Simulation summary

Calculations on Cu2ZnSnSeS3 (P1, #1) with r2SCAN+SOC (remark: The undoped crystal's own electrons and holes change the coefficient by 10 μV/K or more up to 10¹⁹ per cm³ at 600 K and up to 10¹⁹ at 900 K, and the second set's often at heavier doping and lower temperature too. Those values, of which some even have their sign reversed, hang on the gap, and on giving electrons and holes the same relaxation time. r2SCAN usually makes a gap too narrow. HSE06 gives these bands a gap of 1.16 eV) yield a thermoelectric power of the undoped crystal at room temperature of -450 μV/K, a thermoelectric power of the undoped crystal at 600 K of -210 μV/K and a thermoelectric power of the undoped crystal at 900 K of -134 μV/K.
Calculations on rhodium diarsenide (P21/c, #14) with HSE06+SOC yield an intrinsic Seebeck coefficient along the direction of highest electrical conductivity at 600 K of 274 μV/K, an intrinsic Seebeck coefficient along the direction of highest electrical conductivity at 900 K of 163 μV/K, an intrinsic S at T = 600 K along the principal axis with the second-largest σ of 55 μV/K, an intrinsic S at T = 900 K along the principal axis with the second-largest σ of 69 μV/K, an undoped Seebeck coefficient along the third-best conducting direction at 600 K of 213 μV/K and an undoped Seebeck coefficient along the third-best conducting direction at 900 K of 197 μV/K.
Calculations on CdGa4Sb4S (R3m) with r2SCAN+SOC (remark: The undoped crystal's own electrons and holes change the coefficient by 10 μV/K or more up to 10¹⁸ per cm³ at 600 K and up to 10¹⁹ at 900 K, and the second set's often at heavier doping and lower temperature too. Those values, of which some even have their sign reversed, hang on the gap, and on giving electrons and holes the same relaxation time. r2SCAN usually makes a gap too narrow. HSE06 gives these bands a gap of 0.55 eV) yield an intrinsic a-axis thermopower at room temperature of -56 μV/K, an intrinsic a-axis thermopower at 600 K of -40 μV/K, an intrinsic a-axis thermopower at 900 K of -59 μV/K, a thermoelectric power of the undoped crystal parallel to the c axis at room temperature of -472 μV/K, a thermoelectric power of the undoped crystal parallel to the c axis at 600 K of -298 μV/K and a thermoelectric power of the undoped crystal parallel to the c axis at 900 K of -258 μV/K.
With r2SCAN+SOC, we obtain for Be2SnGeAs4 (I-4) (remark: The undoped crystal's own electrons and holes change the coefficient by 10 μV/K or more up to 10¹⁸ per cm³ at 900 K, and the second set's often at heavier doping and lower temperature too. Those values hang on the gap, and on giving electrons and holes the same relaxation time. r2SCAN usually makes a gap too narrow. HSE06 gives these bands a gap of 1.19 eV) a thermoelectric power of the undoped crystal at 600 K of 1 μV/K and a thermoelectric power of the undoped crystal at 900 K of 10 μV/K.
Calculations on tungsten aluminum boride MAB phase with r2SCAN+SOC (remark: The undoped crystal's own electrons and holes change the coefficient by 10 μV/K or more up to 10²¹ per cm³ at 300 K, up to 10²¹ at 600 K and up to 10²¹ at 900 K, and the second set's often at heavier doping and lower temperature too. Those values, of which some even have their sign reversed, hang on the overlap, and on giving electrons and holes the same relaxation time. r2SCAN can close a real gap. HSE06 gives these bands no gap) yield an intrinsic a-axis thermopower at room temperature of -10 μV/K, an intrinsic a-axis thermopower at 600 K of -14 μV/K, an intrinsic a-axis thermopower at 900 K of -9 μV/K, an intrinsic Sbb(300 K) of -37 μV/K, an intrinsic Sbb(600 K) of -59 μV/K and an intrinsic Sbb(900 K) of -70 μV/K.
With r2SCAN+SOC, we obtain for tetragonal zirconium oxysulfide a thermoelectric power of the undoped crystal at 600 K of -214 μV/K and a thermoelectric power of the undoped crystal at 900 K of -156 μV/K.
Calculations on Sr2CaBi2 (P-3m1, #164) with HSE06+SOC yield an intrinsic a-axis thermopower at room temperature of -534 μV/K, an intrinsic a-axis thermopower at 600 K of -316 μV/K, an intrinsic a-axis thermopower at 900 K of -248 μV/K, a thermoelectric power of the undoped crystal parallel to the c axis at room temperature of 98 μV/K, a thermoelectric power of the undoped crystal parallel to the c axis at 600 K of 89 μV/K and a thermoelectric power of the undoped crystal parallel to the c axis at 900 K of 93 μV/K.
With r2SCAN+SOC, we obtain for Hg2Ge2As3P (C2, #5) (remark: The undoped crystal's own electrons and holes change the coefficient by 10 μV/K or more up to 10¹⁹ per cm³ at 300 K, up to 10¹⁹ at 600 K and up to 10²⁰ at 900 K, and the second set's often at heavier doping and lower temperature too. Those values, of which some even have their sign reversed, hang on the gap, and on giving electrons and holes the same relaxation time. r2SCAN usually makes a gap too narrow. HSE06 gives these bands a gap of 0.04 eV) a thermoelectric power of the undoped crystal at room temperature of -46 μV/K, a thermoelectric power of the undoped crystal at 600 K of -36 μV/K and a thermoelectric power of the undoped crystal at 900 K of -42 μV/K.
Calculations on pyrargyrite (silver thioantimonite) (R3c, #161) with HSE06+SOC yield a thermoelectric power of the undoped crystal at 900 K of -14 μV/K.
With HSE06+SOC, we obtain for SrSn3Te4 (P4/mmm, #123) a thermoelectric power of the undoped crystal at room temperature of 130 μV/K, a thermoelectric power of the undoped crystal at 600 K of 110 μV/K and a thermoelectric power of the undoped crystal at 900 K of 85 μV/K.
With HSE06+SOC, we obtain for InGaAsP (R3m, #160) a thermoelectric power of the undoped crystal at room temperature of -527 μV/K, a thermoelectric power of the undoped crystal at 600 K of -310 μV/K and a thermoelectric power of the undoped crystal at 900 K of -215 μV/K.
Calculations on orthorhombic TiNiSi (Pnma) with HSE06+SOC yield a thermoelectric power of the undoped crystal at room temperature of -18 μV/K, a thermoelectric power of the undoped crystal at 600 K of -16 μV/K and a thermoelectric power of the undoped crystal at 900 K of -16 μV/K.